First-principles data

Calculations on CaAg7Ga5 (Imm2, orthorhombic) with DFT-r2SCAN yield a (ρλ)_max (worst transport axis) of 26.6 ×10⁻¹⁶ Ω m². Calculations on Ti3Rh2Ir (P4/mmm, tetragonal) with DFT-r2SCAN yield a (ρλ)_max (worst transport axis) of 20.3 ×10⁻¹⁶ Ω m². Calculations on BaPtSn2Ge (I4mm) with DFT-r2SCAN yield a (ρλ)_max (worst transport axis) of 26.3 ×10⁻¹⁶ Ω m². With DFT-r2SCAN, we obtain for LaCu3Zn2 (Cmcm) a (ρλ)_max (worst transport axis) of 24.3 ×10⁻¹⁶ Ω m². Calculations on Y2Rh5As2 (P4/mmm) with DFT-r2SCAN yield a (ρλ)_max (worst transport axis) of 25.5 ×10⁻¹⁶ Ω m². With r2SCAN+rVV10, we obtain for La8GeAs3Te4 (R-3m, rhombohedral) a (ρλ)_max (worst transport axis) of 29.6 ×10⁻¹⁶ Ω m². Calculations on Ti6ZnAs2 (P-62m, hexagonal) with DFT-r2SCAN yield a (ρλ)_max (worst transport axis) of 41.5 ×10⁻¹⁶ Ω m². Calculations on Cu2PdSi (Cmcm, orthorhombic) with DFT-r2SCAN yield a (ρλ)_max (worst transport axis) of 17.6 ×10⁻¹⁶ Ω m². Calculations on AgSeS (R3m, rhombohedral) with DFT-r2SCAN yield a (ρλ)_max (worst transport axis) of 15.9 ×10⁻¹⁶ Ω m². Calculations on TiTaAlC (P6_3mc, hexagonal) with DFT-r2SCAN yield a (ρλ)_max (worst transport axis) of 18.6 ×10⁻¹⁶ Ω m². Calculations on Y2Rh4SnGe3 (P-4m2, tetragonal) with DFT-r2SCAN yield a (ρλ)_max (worst transport axis) of 20.5 ×10⁻¹⁶ Ω m². With DFT-r2SCAN, we obtain for VMnB2 (Pnma, orthorhombic) a (ρλ)_max (worst transport axis) of 28.7 ×10⁻¹⁶ Ω m². With DFT-r2SCAN, we obtain for Zr6Zn5In (Immm, orthorhombic) a (ρλ)_max (worst transport axis) of 34.3 ×10⁻¹⁶ Ω m². Calculations on ZrTi5 (Cmmm, orthorhombic) with DFT-r2SCAN yield a (ρλ)_max (worst transport axis) of 12.1 ×10⁻¹⁶ Ω m². With DFT-r2SCAN, we obtain for Zr6Sn2P (P-62m, hexagonal) a (ρλ)_max (worst transport axis) of 87.9 ×10⁻¹⁶ Ω m². Calculations on La5NiSn2 (Pbam, orthorhombic) with DFT-r2SCAN yield a (ρλ)_max (worst transport axis) of 95.4 ×10⁻¹⁶ Ω m².